At the HSE06 on r2SCAN+rVV10 geometries level, Bernal-stacked bilayer BN in the parallel Ab Bc configuration (ε_xx = ε_yy = +2%, atomic planes listed from the bottom, A/B/C for anions and a/b/c for cations) (remark: not checked against measurements) shows a theoretical bandgap of 5.70 eV. At the r2SCAN+rVV10 level, tetragonal (P42/nmc) Hf0.5Zr0.5O2 with Se on 3.12% of the anion sites (relaxed lattice parameters and positions (zero stress), one Hf16Zr16O62Se2 SQS, no configurational averaging) (remark: not checked against measurements; the tetragonal cell is distorted, and is tetragonal only on average) shows a theoretical bandgap (counting any defect levels) of 2.95 eV. According to HSE06 on r2SCAN+rVV10 geometries, Al0.67Sc0.33N (wurtzite), La content 16.7% of cation sites (film orientation (0001), 0% biaxial strain, single quasi-random Al24Sc16La8N48 supercell, lowest unconstrained path located for switching 48 formula units) has a theoretical bandgap (at the transition state) of 3.31 eV. According to r2SCAN+rVV10, antipolar o-ZrO2 (Pbca) with 9.38% Zn cation substitution compensated by 4.69% vacancies on the O sublattice (relaxed lattice parameters and positions (zero stress), one Zr29Zn3O61 SQS, no configurational averaging) (remark: not checked against measurements) has a theoretical bandgap (counting any defect levels) of 3.83 eV. At the r2SCAN+rVV10 level, vacancy-compensated Co-doped ZrO2 (monoclinic, P21/c) with 9.38% Co on cation sites and 4.69% vacancies on O sites (relaxed lattice parameters and positions (zero stress), one Zr29Co3O61 SQS, no configurational averaging) (remark: not checked against measurements) shows a theoretical bandgap (counting any defect levels) of 1.98 eV. According to HSE06 on r2SCAN+rVV10 geometries, antipolar orthorhombic (Pbca) HfO2 with Ce on 12.5% of the cation sites, with the dopants filling adjacent cation planes in turn, normal to the polar phase's c axis (relaxed lattice, Hf28Ce4O64 simulation cell) (remark: not checked against measurements) has a theoretical bandgap (counting any defect levels) of 3.99 eV. At the HSE06 on r2SCAN+rVV10 geometries level, wurtzite AlN with Zn on 4.17% of the cation sites and Zr on 4.17% of the cation sites (stress-free, one quasi-random Al44Zn2Zr2N48 cell, uniform polarization reversal through the layered hexagonal structure) shows a theoretical bandgap (at the transition state) of 3.92 eV. At the DFT (LDA) level, perovskite (SrTiO3)_8 containing 4 substitutional Ba at Sr positions (one quasi-random cell, (001) film at +3% biaxial strain, space group Ama2) (remark: not checked against measurements; for one orientation of the dopants) shows a theoretical bandgap of 2.23 eV. At the DFT (LDA) level, ZrO2 in the tetragonal P42/nmc phase with 6.25% tellurium substitution on the cation sublattice (relaxed lattice parameters and positions (zero stress), one Zr30Te2O64 SQS, no configurational averaging) (remark: not checked against measurements) shows a theoretical bandgap (counting any defect levels) of 3.13 eV. According to DFT-PBEsol, antipolar orthorhombic (Pbca) HfO2 with La on 12.5% of the cation sites and Ta on 12.5% of the cation sites (stress-free, one quasi-random Hf24La4Ta4O64 cell) (remark: not checked against measurements) has a theoretical bandgap (counting any defect levels) of 3.21 eV. At the r2SCAN+rVV10 level, the P21/c monoclinic phase of ZrO2 with Si dopants occupying 6.25% of cation sites (film constrained in plane to the (001) net of the polar phase, biaxially strained by +1%, own lowest-energy orientation, alloy modeled by one Zr30Si2O64 SQS) (remark: not checked against measurements) shows a theoretical bandgap (counting any defect levels) of 4.35 eV. At the HSE06 on r2SCAN+rVV10 geometries level, a 5-layer stack of MoS2 in AbA BcB CaC AbA BaB stacking (sites labeled bottom to top, uppercase for anions and lowercase for cations) (remark: not checked against measurements) shows a theoretical bandgap of 1.43 eV. According to HSE06 on r2SCAN+rVV10 geometries, polar orthorhombic (Pca21) Hf0.5Zr0.5O2 ((001) film at +2% biaxial strain, one quasi-random Hf16Zr16O64 cell) (remark: not checked against measurements) has a theoretical bandgap of 5.70 eV. At the HSE06 on r2SCAN+rVV10 geometries level, Sc,Ta-codoped polar orthorhombic Hf0.5Zr0.5O2 (Pca2₁) with 3.12% Sc and 3.12% Ta on the cation sites (zero external stress, single Hf15Zr15ScTaO64 SQS cell, lowest-lying free (unconstrained) switching path found, 32-f.u. cell) shows a theoretical bandgap (at the transition state) of 5.44 eV. According to DFT-r2SCAN, yttrium-doped tetragonal Hf0.5Zr0.5O2 (space group P42/nmc) with Y on 12.5% of its cation sites and compensating vacancies on 3.12% of its O sites (film constrained in plane to the (001) net of the polar phase, biaxially strained by -2%, own lowest-energy orientation, alloy modeled by one Hf14Zr14Y4O62 SQS) (remark: not checked against measurements; the tetragonal cell is distorted, and is tetragonal only on average) has a theoretical bandgap (counting any defect levels) of 4.34 eV. At the DFT-PBEsol level, polar orthorhombic (Pca21) HfO2 with Ba on 3.12% of the cation sites and compensating vacancies on 1.56% of the O sites (clamped to the polar phase's (111) plane at +2% biaxial strain, in its own lowest orientation, one quasi-random Hf31BaO63 cell) (remark: not checked against measurements) shows a theoretical bandgap (counting any defect levels) of 3.96 eV. According to r2SCAN+rVV10, tetragonal (P42/nmc) ZrO2 with Si on 12.5% of the cation sites (stress-free, one quasi-random Zr28Si4O64 cell) (remark: not checked against measurements; the tetragonal cell is distorted, and is tetragonal only on average) has a theoretical bandgap (counting any defect levels) of 4.44 eV. According to HSE06 on r2SCAN+rVV10 geometries, hexagonal wurtzite AlN having Zn on 12.5% of its cation sites and compensating vacancies on 4.17% of its N sites (zero stress, one Al42Zn6N46 SQS supercell, coherent switching path through the planar layered-hexagonal structure) has a theoretical bandgap (at the transition state) of 1.14 eV. At the HSE06 on r2SCAN+rVV10 geometries level, (Mg, Si)-codoped AlN in the rocksalt structure (12.5% and 12.5% of cation sites, respectively) (relaxed lattice parameters and positions (zero stress), one Al36Mg6Si6N48 SQS, no configurational averaging) (remark: this method missed its lab check) shows a theoretical bandgap (counting any defect levels) of 5.08 eV. According to DFT (LDA), tetragonal (P42/nmc) Hf0.5Zr0.5O2 with Gd on 18.8% of the cation sites and compensating vacancies on 4.69% of the O sites (stress-free, one quasi-random Hf13Zr13Gd6O61 cell) (remark: not checked against measurements; the tetragonal cell is distorted, and is tetragonal only on average; nearer to cubic than to tetragonal; 4f levels left out) has a theoretical bandgap (counting any defect levels) of 3.89 eV. At the HSE06 on r2SCAN+rVV10 geometries level, polar Pca2₁ ZrO2 containing Sc on 6.25% of cation sites together with compensating O-site vacancies on 1.56% of O sites ((111)-oriented film at 0% biaxial strain, single Zr30Sc2O63 special quasirandom structure) (remark: not checked against measurements) shows a theoretical bandgap (counting any defect levels) of 4.92 eV. According to HSE06 on r2SCAN+rVV10 geometries, AlN (wurtzite), B content 8.33% of cation sites (film orientation (0001), 0% biaxial strain, single quasi-random Al44B4N48 supercell, lowest unconstrained path located for switching 48 formula units) has a theoretical bandgap (at the transition state) of 5.26 eV. At the HSE06 on r2SCAN+rVV10 geometries level, polar Pca2₁ HfO2 containing Bi on 12.5% of cation sites together with compensating O-site vacancies on 3.12% of O sites (relaxed lattice parameters and positions (zero stress), one Hf28Bi4O62 SQS, no configurational averaging) (remark: not checked against measurements) shows a theoretical bandgap (counting any defect levels) of 3.68 eV. According to HSE06 on r2SCAN+rVV10 geometries, polar orthorhombic (Pca21) Hf0.5Zr0.5O2 with Cr on 6.25% of the cation sites and compensating vacancies on 1.56% of the O sites (stress-free, one quasi-random Hf15Zr15Cr2O63 cell, lowest unconstrained path found for polarization reversal in 32 formula units) (remark: the saddle is unconfirmed) has a theoretical bandgap (at the transition state) of 3.65 eV. According to DFT-HSE06, Al,Ta-codoped polar orthorhombic Hf0.5Zr0.5O2 (Pca2₁) with 3.12% Al and 3.12% Ta on the cation sites (relaxed lattice parameters and positions (zero stress), one Hf15Zr15AlTaO64 SQS, no configurational averaging) (remark: not checked against measurements) has a theoretical bandgap (counting any defect levels) of 5.32 eV. According to DFT-r2SCAN, GaN (wurtzite), Y content 16.7% of cation sites ((0001)-oriented film at +3% biaxial strain, single Ga40Y8N48 special quasirandom structure) (remark: the same calculation in HSE06 missed its lab check) has a theoretical bandgap (counting any defect levels) of 1.89 eV. At the r2SCAN+rVV10 level, AlN (wurtzite), Lu content 16.7% of cation sites ((0001)-oriented film at -2% biaxial strain, single Al40Lu8N48 special quasirandom structure) (remark: the same calculation in HSE06 missed its lab check) shows a theoretical bandgap (counting any defect levels) of 4.27 eV. At the HSE06 on r2SCAN+rVV10 geometries level, NaCl-type GaN with Yb substituting 33.3% of the cations (relaxed lattice parameters and positions (zero stress), one Ga32Yb16N48 SQS, no configurational averaging) (remark: this method missed its lab check; 4f levels left out) shows a theoretical bandgap (counting any defect levels) of 2.77 eV. At the DFT-HSE06 level, neodymium-doped tetragonal Hf0.5Zr0.5O2 (space group P42/nmc) with Nd on 12.5% of its cation sites and compensating vacancies on 3.12% of its O sites (relaxed lattice parameters and positions (zero stress), one Hf14Zr14Nd4O62 SQS, no configurational averaging) (remark: not checked against measurements; 4f levels left out) shows a theoretical bandgap (counting any defect levels) of 5.60 eV. At the HSE06 on r2SCAN+rVV10 geometries level, ZrO2 in the tetragonal P42/nmc phase with 6.25% titanium substitution on the cation sublattice (film constrained in plane to the (111) net of the polar phase, biaxially strained by +1%, own lowest-energy orientation, alloy modeled by one Zr30Ti2O64 SQS) (remark: not checked against measurements) shows a theoretical bandgap (counting any defect levels) of 5.10 eV. According to HSE06 on r2SCAN+rVV10 geometries, calcium-doped tetragonal HfO2 (space group P42/nmc) with Ca on 3.12% of its cation sites and compensating vacancies on 1.56% of its O sites (film constrained in plane to the (111) net of the polar phase, biaxially strained by -2%, own lowest-energy orientation, alloy modeled by one Hf31CaO63 SQS) (remark: not checked against measurements; the tetragonal cell is distorted, and is tetragonal only on average) has a theoretical bandgap (counting any defect levels) of 5.76 eV. According to HSE06 on r2SCAN+rVV10 geometries, ZrO2 in the tetragonal P42/nmc phase with 12.5% titanium substitution on the cation sublattice (film constrained in plane to the (111) net of the polar phase, biaxially strained by 0%, own lowest-energy orientation, alloy modeled by one Zr28Ti4O64 SQS) (remark: not checked against measurements; the tetragonal cell is distorted, and is tetragonal only on average) has a theoretical bandgap (counting any defect levels) of 4.86 eV.